First-principles data

formula, space group, system, theory, remark, result
a-SiO2 slab with 4.1 surface OH per nm², -, "inhibitor layer of CF3C2H4SH (bound by CF3C2H4SH + OH* → C3H4SF3* + H2O), 0.7 molecules per nm² in a 1.45 nm² surface cell", r2SCAN+rVV10, one patch of a glass that a learned potential made; the slab has a lower form; this layer may not form, average S-Si bond length to the surface 2.10 angstrom; average Bader partial charge of the largest surface-bound fragment of a molecule -0.71 e; dipole moment change per cell with respect to the uninhibited surface (positive end outward = positive) -0.13 e Å
(O2)_i in low-density a-InGaZnO4 (ρ = 5.24 g cm⁻³), -, "at the edge of a void, where it stays an S = 1 O2 molecule at net charge 0, neither O attached to a metal atom", r2SCAN meta-GGA, "a learned potential made the glass; not checked against measurements, and a related check on crystals missed; one site in one model; in a larger cell the conduction band may take its electrons; includes a lasting rearrangement of the glass", Ec − ε(2-/0) 0.02 eV
unsupported 8-cation-layer (101) slab cleaved from ferroelectric o-HfO2 (Pca21), -, "polarization along c, 1 OH⁻ adsorbed on the positive surface and 1 H⁺ on the negative surface per 36 Å² cell", r2SCAN+rVV10, not checked against measurements, "layer-averaged cation Bader charge (cation layer 7, numbered from the positive face of the polarisation) 2.66 e; layer-averaged cation Bader charge (cation layer 8, numbered from the positive face of the polarisation) 2.60 e"
Ru interstitial in amorphous SiOCN with an H content of 11%, -, "-1 charge state, Fermi level at the middle of the gap, averaged over supercells using the most stable site in each", PBEsol on r2SCAN geometries, not checked against measurements; the glass is a bond-switching model, formation energy with μ_Ru = E(bulk Ru) 3.80 eV; E_sol vs. isolated Ru atom -3.97 eV
Re2Al, I4/mmm, "randomly placed Re atoms on Al sites, 6.2 per 100 lattice sites, or 19% of the Al sites", r2SCAN on PBEsol geometries, -, approximate Al share of the projected DOS at the Fermi level 1 %; approximate Re share of the projected DOS at the Fermi level 99 %
bare Ru(0001), -, "C atom (in C4H10NSi; bonded to 2 H and C, and to 2 Ru of the surface) of reacted SiH3(NEt2) (split into C4H10NSi (on Ru) and 3 × H (on Ru)), coverage 0.99 per nm²", PBEsol ΔSCF on r2SCAN+rVV10 geometries, "its lab check passed, but had no case like this; other products may be lower", "EB(C 1s) (EF = 0, calibrated to one experimental line) 284.15 eV"
"beryllium- and oxygen-doped cubic rocksalt Al0.67Sc0.33N (2.08% of cation sites and 2.08% of anion sites, respectively)", -, "relaxed lattice parameters and positions (zero stress), one Al31Sc16BeN47O SQS, no configurational averaging", r2SCAN+rVV10, -, effective coordination number of N 5.7; mean bond length around N 2.086 angstrom; effective coordination number of O 4.2; mean bond length around O 2.034 angstrom
WSi2, I4/mmm, "La migration by the vacancy mechanism, on Si's site, paired with a vacancy of Si, rich limits set by the pure elements or spontaneous vacancies, ignoring other compounds", optB86b-vdW on r2SCAN geometries, the same calculation in r2SCAN missed its lab check; may not be converged with the cell's size; an upper bound; diffusion in real samples may be far faster, Q with thermal equilibrium vacancies (W-rich limit) 1.03 eV; Q with thermal equilibrium vacancies (Si-rich limit) 1.49 eV
TS3 for Si–Ge bond cleavage in SiH(OH)2-GeH3 (SiGe cluster model) by aqueous OH⁻, -, "3 further explicit waters, etchant at 1 mol/L, associative path; at this point: H transfer", ωB97M-V/SMD//B3LYP-D4, -, central Si atomic charge (IAO) 1.65 e; charge of the departing Ge atom in the intrinsic atomic orbital basis -0.10 e
clean Mo(110) surface, -, "MoO2Cl2 adsorbed on a full inhibitor layer of benzaldehyde (bound by benzaldehyde → C7H5O* + ½ H2; 2.0 per nm²), lateral cell area: 1.54 nm²", rev-vdW-DF2//r2SCAN+rVV10, not checked against measurements, E_ads of the molecule (negative = bound) -2.24 eV
I atom loss from gas-phase BFI2⁻ to give BFI⁻, -, -, ωB97M-V//ωB97X-D3(BJ), not checked against measurements, E_diss at 0 K 2.07 eV
elementary step CH3CH* → CH3C* + H* at the Ni/Si-terminated (111) surface of NiSi, -, -, optB88-vdW//rev-vdW-DF2, not checked against measurements, reaction energy for separately adsorbed reactants and products 0.05 eV
gaseous NO, -, name: nitric oxide, PBE0-D3(BJ)//ωB97X-D3(BJ), not checked against measurements, IP_vert 10.10 eV; adiabatic ionization energy (AIE) 9.57 eV; negative-ion vertical detachment energy 0.73 eV
"amorphous multicomponent oxide with In, Ga and Zn cations in a mole ratio of 5:1:3", -, "In atom (bonded to 6 O at 2.10 to 2.31 Å), defect-free quenched configuration #2", HSE06 on r2SCAN geometries, "such values missed their lab check, which had only other elements; a learned potential made the glass", ¹¹⁵In NQCC (C_Q) -103 MHz
surface decomposition of CH3CCHC(CH3)O* to CH3CCHCCH3* + O* on the Al termination of RuAl(100), -, -, RPBE//rev-vdW-DF2, not checked against measurements, reaction energy for separately adsorbed reactants and products -0.37 eV
diamond cubic Si, Fd-3m, "interstitial Ni, charge 0, atom: Si with 1 Ni at 2.29 Å and 4 Si at 2.34 to 2.42 Å, 2.3 Å from the defect", HSE06 ΔSCF on r2SCAN geometries, such values missed their lab check; one k-point can split like atoms by about 0.3 eV; the frozen core may make Si's shifts 10 to 20% too large, ΔBE(Si 2p) vs. defect-free bulk 0.03 eV
zinc-blende GaSb, F-43m, "H migration by the interstitial mechanism, path: the lowest for long-range travel, charge +1", HSE06 hybrid DFT, a rival form or path lies close; not checked against measurements, "lowest eigenvalue of the saddle-point elastic dipole tensor relative to the orientation-averaged ground state (positive for lattice expansion) -3.1 eV; intermediate principal value of the saddle-point elastic dipole tensor relative to the orientation-averaged ground state (positive = expansive) -1.6 eV; max. principal value of the migration dipole tensor, transition state minus orientational average of the ground state (> 0 for expansion) -0.6 eV"
gas-phase dissociative electron attachment e⁻ + IrCp(CO)(PF3) → IrCp(PF3)⁻ + CO, -, -, ωB97M-V//ωB97X-D3(BJ), not checked against measurements, 0 K thermochemical threshold energy 1.15 eV
adlayer of MoCp on Si-terminated tetragonal MoSi2(112), -, simulation cell of 1.65 nm² in the surface plane, rev-vdW-DF2, "a forced packing, past saturation", work function of the adsorbate-covered surface at 4.2 per nm² 4.17 eV; average Bader charge per adsorbate at a coverage of 4.2 nm⁻² 0.07 e; work function of the adsorbate-covered surface at 4.8 per nm² 4.03 eV; average Bader charge per adsorbate at a coverage of 4.8 nm⁻² 0.03 e
zinc-blende GeSi, -, "sodium in an interstitial position, chemical potentials referenced to the elemental phases", r2SCAN with HSE06 band edges, a lower state may be missing; not checked against measurements, defect formation energy with EF halfway between the VBM and CBM 1.39 eV; favored charge state for the Fermi level at the gap center 1 e
HCl adsorbed on Si-terminated NbSi2(10-12), -, -, rev-vdW-DF2, this method missed its lab check, adsorption energy E_ads (negative = bound) -0.23 eV
AlN, P63mc, "shear displacement of 1/3[-12-10] across the (10-10) slip plane, for the 1.79 Å interplanar gap, with 2×10²⁰ valence-band holes per cubic centimetre", r2SCAN meta-GGA, not checked against measurements, "unstable stacking energy, atoms relaxed only perpendicular to the fault plane 2757 mJ/m²; normalized displacement at the GSFE curve maximum, with atoms relaxed only normal to the fault plane 0.5; τ_max (relaxed only along the normal) 28.39 GPa"
a-Al2O3 slab with 7.2 surface OH per nm², -, "bis(ethylcyclopentadienyl)ruthenium adsorbed on a full inhibitor layer of acetylacetone (enol) (bound by Hacac + OH* → C5H7O2* + H2O; 3.6 per nm²), less one molecule per cell,, lateral cell area: 1.11 nm²", ωB97M-V//r2SCAN+rVV10, not checked against measurements; one patch of a glass that a learned potential made; the slab has a lower form, E_ads of the molecule (negative = bound) -0.87 eV
adsorbed SiH3 on the silicon-terminated (111) surface of CoSi2 already bearing 3.6 CO per square nanometer, -, simulation cell of 1.12 nm² in the surface plane, rev-vdW-DF2, -, nearest-neighbour Si_ads–Co_surf distance 2.37 angstrom; shortest bond from adsorbate Si to surface Si 2.90 angstrom; Si–H bond length in the adsorbate 1.50 angstrom